Simulation summary

crystal & symmetry & system & theory & remark & result \\
\hline
delta-Al₃Ni₂ & - & (112̄0) facet, d_slab = 4.0 Å & HSE & doubtful: it includes the strain energy of another functional's geometry & γ_surf 1.84 J/m2 \\
IrCo₁₀Ni₃ & No. 156 & substitutional Mn impurity at the Ni site (MnNi) (site 2 of 3), 16.7% Mn doping & GGA-PBEsol & - & a-axis lattice constant 2.505 Å; lattice constant c 27.80 Å; ⟨d⟩ from the doped site to its 12 NNs 2.476 Å; volumetric strain based on volume per atom -0.185 % \\
TaMo3C2N2 & P-6m2 & - & GGA-PBEsol & - & density of states within about 0.2 eV of the Fermi energy 0.245 states/eV per atom; shear modulus (VRH average) 269.7 GPa; Young's modulus (Voigt–Reuss–Hill average) 650.0 GPa; elastic stiffness constant C11 670.4 GPa; elastic stiffness constant C12 179.8 GPa; elastic stiffness constant C13 192.2 GPa \\
Rh₂Pt & No. 139 & (100) facet, d_slab = 9.5 Å & r²SCAN & - & electron work function 4.81 eV \\
TiCoAl & No. 63 & (010) facet, d_slab = 10.4 Å & LDA & - & density of states within about 0.2 eV of the Fermi energy 0.999 states/eV per atom \\
WMo₂O₈ & - & neutral W antisite on the Mo site (WMo) in a sheet, 33-atom host supercell & r²SCAN & doubtful & electron work function 5.76 eV \\
Y₄C₂Te & No. 11 & substitutional Se impurity at the Te site (SeTe), site fraction 1/4 & r²SCAN & - & substitutional energy -0.79 eV \\
In₃GaAl₂AsSb₅ & No. 1 & - & r²SCAN & - & E_form -0.27 eV per atom \\
MgZrO₃ & No. 148 & - & LDA & doubtful: it includes the strain energy of another functional's geometry & E_form -3.50 eV per atom \\
Ta₃In & No. 223 & substitutional Mg impurity at the In site (MgIn), site fraction 1/8 & r²SCAN & - & density of states within about 0.4 eV of the Fermi energy 1.169 states/eV per atom \\
Sc₃HfAl₈ & No. 156 & neutral C interstitial (Cᵢ), 36-atom cell, chemical potentials of the pure elements & SevenNet-0 (machine-learned potential) & - & formation energy E_f 1.05 eV \\
MgZnMo2O8 & P2 & - & HSE & - & calculated E_gap 3.89 eV \\
CrPO₅ & - & substitutional N impurity at the P site (NP) in a sheet, site fraction 1/4 & HSE & - & calculated largest spacing between adjacent energy levels near the Fermi level 3.454 eV; calculated energy of the lowest unoccupied state relative to the highest occupied state 3.454 eV; M_tot per cell 4 Bohr magnetons; maximum spin magnetic moment on a single atom 0.933 Bohr magnetons \\
Hf₃SnS₈ & No. 10 & - & HLE16 & - & calculated minimum direct energy gap 1.588 eV \\
In₄Ga₃Sb₇ & No. 146 & neutral Sb monovacancy (VSb) (site 1 of 3), 28-atom host supercell & HSE & doubtful & M_tot per cell 0.250 Bohr magnetons; maximum spin magnetic moment on a single atom 0.044 Bohr magnetons \\
PdNi₂AuIn₆ & No. 6 & - & r²SCAN & - & R(589 nm) 57.42 %; refractive index n (λ = 589 nm) 3.484; optical extinction coefficient at a wavelength of 589 nm 3.553; refractive index n (λ = 193 nm) 0.940; optical extinction coefficient at a wavelength of 193 nm 1.972 \\
PtPdIn & C2/m & - & HSE & - & calculated E_gap 0.00 eV \\
Hf₃Zr₂S₄Se₆ & - & substitutional Bi impurity at the Hf site (BiHf) (next to 6 Se) in a sheet, site fraction 1/6 & GGA-PBEsol & - & electron work function 5.99 eV \\
HgZn₂SSe₂ & No. 44 & - & HSE & - & calculated E_gap 1.38 eV \\
PuO2 & Fm-3m & P substituting for O, 3.12% P & GGA-PBEsol & - & M_tot per cell 63 Bohr magnetons; maximum spin magnetic moment on a single atom 3.650 Bohr magnetons \\
Sn₂Se₃S & - & sheet & r²SCAN & - & mean nearest-neighbour (NN) spacing 2.662 Å; vertical distance between the top and bottom atoms 3.181 Å; a-axis lattice constant 7.587 Å; mean bond length at the S site for 3-fold coordination 2.606 Å; mean bond length at the Se site for 3-fold coordination 2.707 Å \\
CaNiGe & No. 129 & (100) facet, d_slab = 12.4 Å & HISS & - & electron work function 3.31 eV \\
W₂TiMoTe₈ & No. 187 & - & HSE12s & - & density of states within about 0.4 eV of the Fermi energy 0.126 states/eV per atom \\
ZrPtPdIn & F-43m & (110) surface, 9.3 Å film & HSE & - & density of states within about 0.2 eV of the Fermi energy 0.472 states/eV per atom \\
Sr2ZrTiO6 & I4/m & (100) surface, 5.6 Å film & HSE & - & E_vac − E_CBM 1.36 eV \\
Hf₃TiN₄ & No. 123 & neutral N monovacancy (VN) (next to 2 Hf and 4 Ti), 32-atom host supercell & r²SCAN & - & mean outward relaxation of the nearest neighbours around the defect 0.025 Å; largest displacement of a host atom 0.040 Å \\
Y3PdIn5 & P-62m & - & GGA-PBEsol & - & density of states within about 0.4 eV of the Fermi energy 0.346 states/eV per atom \\
Zr₂Se & No. 194 & - & HSE & - & density of states within about 0.4 eV of the Fermi energy 0.442 states/eV per atom \\
Sb₆Te₃Se & No. 6 & - & PET-MAD-S 1.6 (machine-learned potential) & - & mean atomic volume 30.7 Å^3/atom \\
Ta₃Nb₄ & No. 139 & (110) facet, d_slab = 11.6 Å & r2SCAN+SOC & - & electron work function 4.70 eV \\
Mg₂AuIn & No. 123 & neutral Au monovacancy (VAu), 32-atom cell, chemical potentials of the pure elements & HSE & doubtful: it includes the strain energy of another functional's geometry & formation energy E_f 1.01 eV \\
La₅YIn₆ & No. 12 & - & r²SCAN & - & density of states within about 0.4 eV of the Fermi energy 0.620 states/eV per atom \\